| Compound | Symmetry | Case | Method | Remark | Result | expt. |
|---|---|---|---|---|---|---|
| Pd5NiGe4 | Pm | - | DFT-HSE06 | - | formation energy -0.54 eV/atom | - |
| Mo3S5Se | R3 | - | optB88-vdW | - | computed band gap 0.51 eV | - |
| Zr5Ge3 | P63/mcm, #193 | - | mBEEF | - | density of states within about 0.4 eV of the Fermi level 0.492 states/eV per atom | - |
| Fe2Co3Pt | P-3m1 | -2.4% uniaxial strain along [0001] | DFT-PBEsol | - | magnetic moment 1.74 μB/atom | - |
| D019 Fe3Ga | P63/mmc, #194 | biaxial ε_∥ = +1.5%, (0001) plane | GAM | - | density of states within about 0.2 eV of the Fermi level 0.998 states/eV per atom; spin polarisation near the Fermi level -66.10 %; largest spin moment on one atom 2.727 μB; energy relative to the unstrained cell 4.045 meV/atom; mean in-plane stress, positive in tension 3.650 GPa | unstrained Fe3Ga (Fm-3m): ordered moment = 1.5 μB (for Fe, 298 K, site A) |
| Al2PSb | I-42d, #122 | ε_[100] = -2.4%, uniaxial | DFT-HSE06 | - | volume 24.2 Å³/atom | - |
| Cr3AgS8 | C2/m, #12 | - | DFT-r2SCAN | doubtful: it includes the strain energy of another functional's geometry | formation energy -0.33 eV/atom | - |
| Cs3RhF6 | R-3, #148 | - | DD-RSH-CAM | - | computed band gap 9.04 eV | - |
| W3MoO12 | I4mm, #107 | biaxial ε_∥ = -1%, (110) plane | PET-MAD-S 1.6 (machine-learned potential) | - | energy relative to the unstrained cell 1.767 meV/atom; mean in-plane stress, positive in tension -2.019 GPa | - |
| Co3Sn2Pd2Ni | P-4m2, #115 | - | MACE-MPA-0 (machine-learned potential) | doubtful: it relaxed to a cell whose proportions differ from the given one's by over 8% | formation energy -0.04 eV/atom | - |
| FeIrCuZn | F-43m, #216 | - | DFT (LDA) | - | magnetic moment 0.76 μB/atom | - |
| PdCu2F5 | C2/m, #12 | - | DFT-r2SCAN | doubtful: the average over energy may be far from the value at the Fermi level itself, and can even change the other way | density of states within about 0.2 eV of the Fermi level 0.432 states/eV per atom | - |
| Mg2Pb5Se2Te5 | R3m, #160 | - | DFT-r2SCAN | - | formation energy -0.57 eV/atom | - |
| TiPdAl | P63/mmc, #194 | - | SG4 | - | formation energy -0.69 eV/atom | - |
| Pb3O4 | P42/mbc, #135 | ε_[110] = -1.2%, uniaxial | PET-OMat-S (machine-learned potential) | - | energy relative to the unstrained cell 0.512 meV/atom; uniaxial stress, positive in tension -0.699 GPa | - |
| C16H22Br6F2N2Si | P-1 | - | rVV10 | without LO-TO splitting | highest zone-center phonon 3168 cm-1 | - |
| HgMnBr6 | C2/m, #12 | - | DFT-HSE06 | - | magnetic moment 0.38 μB/atom | - |
| Cr3FeCo4 | I4/mmm, #139 | biaxial ε_∥ = -3%, (001) plane | DFT-PBEsol | doubtful | lattice constant a 3.357 Å; lattice constant c 14.31 Å; density 9.222 g/cm³; mean distance to the nearest neighbour 2.373 Å; shortest distance from Cr to its first shell of neighbours 2.373 Å; longest distance from Cr to its first shell of neighbours 2.478 Å | - |
| CoCu3Sn4 | P-3m1, #164 | - | DFT-r2SCAN | - | volume 18.0 Å³/atom | - |
| NaLi2Rh3S6 | R-3, #148 | ε_[0001] = +0.8%, uniaxial | mTASK | - | computed band gap 1.62 eV | - |
| Sb2Se3 | R-3c, #167 | - | PBE0 | - | computed band gap 1.32 eV | Sb2Se3 (Pnma): band gap = 1.15 eV |
| MgAg2SiTe4 | I-42m, #121 | ε_[110] = -1%, uniaxial | DFT (LDA) | - | hole mass (harmonic mean over directions) 0.205 m_e | - |
| BaRh3Zn2 | P6/mmm | -2.4% biaxial strain in the (0001) plane | DFT-PBEsol | - | volume 17.2 Å³/atom | - |
| FeSnPb | Ima2, #46 | nonmagnetic calculation | HISS | - | density of states within about 0.4 eV of the Fermi level 0.265 states/eV per atom; energy relative to the ferromagnetic start 2326 meV per Fe atom | - |